Calculated properties

According to DFT-r2SCAN, an In atom (bonded to 5 O; to 6 O without the defect; 1.93 Å from the defect) at an O vacancy (charge 0; the missing O was bonded to 1 In, 1 Ga and 1 Zn; nearest metals Zn at 1.6 Å, Ga at 1.9 Å, In at 1.9 Å, Ga at 2.6 Å and Ga at 3.0 Å) in glassy InGaZnO4 (remark: such values missed their lab check, which had only other elements; a learned potential made the glass) has a C_Q(¹¹⁵In) of 252 MHz and an EFG asymmetry parameter η of 0.49.
At the LAK on r²SCAN geometries level, an In atom (bonded to 5 O; to 6 O without the defect; 2.33 Å from the defect) at an O vacancy (charge +2; the missing O was bonded to 3 In; nearest metals In at 2.1 Å, In at 2.2 Å, In at 2.3 Å, In at 3.2 Å and In at 3.3 Å) in amorphous InGaZnO_x (In/Ga/Zn molar ratio 3/1/1) (remark: such values missed their lab check, which had only other elements; a learned potential made the glass) shows a C_Q(¹¹⁵In) of -239 MHz.
At the DFT-r2SCAN level, an In atom (bonded to 6 O; 3.64 Å from the defect) at an O vacancy (charge 0; the missing O was bonded to 4 Zn; nearest metals Zn at 1.5 Å, Zn at 1.9 Å, Zn at 2.2 Å, Zn at 2.3 Å and Zn at 3.3 Å) in amorphous In-Zn-O with In:Zn = 1:3 (remark: such values missed their lab check, which had only other elements; a learned potential made the glass; includes a lasting rearrangement of the glass) shows a C_Q(¹¹⁵In) of -127 MHz and an EFG asymmetry parameter η of 0.37.
According to r²SCAN with semicore states, an In atom (bonded to 5 O at 2.05 to 2.18 Å) in amorphous InGaZnO_x (In/Ga/Zn molar ratio 2/1/1) (sample 3, generated by quenching, no defect introduced) (remark: such values missed their lab check, which had only other elements; a learned potential made the glass) has a C_Q(¹¹⁵In) of -261 MHz.
At the DFT-r2SCAN level, an In atom (bonded to 5 O; to 6 O without the defect; 3.64 Å from the defect) at an O vacancy holding one H (charge +1; as H on metal; the missing O was bonded to 2 In and 1 Ga; nearest metals Ga at 1.8 Å, In at 2.6 Å, In at 2.6 Å, Ga at 2.9 Å and In at 3.6 Å) in amorphous In-Ga-O with In:Ga = 3:1 (remark: such values missed their lab check, which had only other elements; a learned potential made the glass; the sign means little, as η is near 1) shows a C_Q(¹¹⁵In) of 287 MHz and an EFG asymmetry parameter η of 0.91.
At the HSE06 on r²SCAN geometries level, an In atom (with a share of the trapped electrons; neighbours O at 2.11, 2.23, 2.27 and 2.43 Å; nearest metal In at 2.82 Å; 4.17 Å from the defect) at interstitial H (charge -1; as a hydroxyl; nearest metals In at 2.4 Å, In at 2.6 Å, In at 2.6 Å, Ga at 2.7 Å and In at 3.0 Å) in amorphous InGaZnO_x (In/Ga/Zn molar ratio 5/1/3) (remark: such values missed their lab check, which had only other elements; a learned potential made the glass; the structure isn't a minimum in HSE06; it may ionize in a larger cell; metals trap two of the electrons, and in HSE06 such forms are almost never as stable as charge +1) shows a C_Q(¹¹⁵In) of -320 MHz and an EFG asymmetry parameter η of 0.18.
At the LAK on r²SCAN geometries level, an In atom (bonded to 5 O; 3.87 Å from the defect) at an O vacancy (charge +2; the missing O was bonded to 4 In; nearest metals In at 2.2 Å, In at 2.5 Å, In at 2.9 Å, In at 3.0 Å and In at 3.6 Å) in glassy In2O3 (remark: such values missed their lab check, which had only other elements; a learned potential made the glass) shows a C_Q(¹¹⁵In) of 258 MHz.
At the LAK on r²SCAN geometries level, an In atom (bonded to 6 O at 2.12 to 2.33 Å) in amorphous InGaZnO_x (In/Ga/Zn molar ratio 2/2/1) (sample 2, generated by quenching, no defect introduced) (remark: such values missed their lab check, which had only other elements; a learned potential made the glass; the sign means little, as η is near 1) shows a C_Q(¹¹⁵In) of -133 MHz.
At the HSE06 on r²SCAN geometries level, an In atom (bonded to 5 O; 3.04 Å from the defect) at interstitial H (charge -1; as H on metal; nearest metals In at 1.8 Å, In at 1.9 Å, Zn at 2.9 Å, In at 3.0 Å and Zn at 3.4 Å) in amorphous In-Zn-O with In:Zn = 2:1 (remark: such values missed their lab check, which had only other elements; a learned potential made the glass; usually not the lowest form at this charge) shows a C_Q(¹¹⁵In) of 114 MHz.
At the HSE06 on r²SCAN geometries level, an In atom (bonded to 5 O and 1 H; to 6 O without the defect; 2.05 Å from the defect) at an O vacancy holding one H (charge -1; as H on metal; the missing O was bonded to 4 In; nearest metals In at 2.1 Å, In at 2.3 Å, In at 2.3 Å, In at 2.6 Å and Ga at 3.1 Å) in amorphous In-Ga-O with In:Ga = 1:1 (remark: such values missed their lab check, which had only other elements; a learned potential made the glass; it may ionize in a larger cell; metals trap two of the electrons, and in HSE06 such forms are almost never as stable as charge +1) shows a C_Q(¹¹⁵In) of 204 MHz.
According to DFT-r2SCAN, an In atom (bonded to 5 O at 2.04 to 2.28 Å) in amorphous InGaZnO_x (In/Ga/Zn molar ratio 1/2/1) (sample 3, generated by quenching, no defect introduced) (remark: such values missed their lab check, which had only other elements; a learned potential made the glass) has a C_Q(¹¹⁵In) of 253 MHz and an EFG asymmetry parameter η of 0.52.
At the DFT-r2SCAN level, an In atom (bonded to 6 O; 3.58 Å from the defect) at an O vacancy holding two H (charge +2; as one H on metal and a hydroxyl; the missing O was bonded to 1 In, 1 Ga and 2 Zn; nearest metals Zn at 1.7 Å, Ga at 2.0 Å, Zn at 2.1 Å, In at 3.0 Å and Ga at 3.4 Å) in amorphous In-Ga-Zn oxide (In:Ga:Zn = 3:1:2) (remark: such values missed their lab check, which had only other elements; a learned potential made the glass; includes a lasting rearrangement of the glass; the sign means little, as η is near 1) shows a C_Q(¹¹⁵In) of 306 MHz and an EFG asymmetry parameter η of 0.91.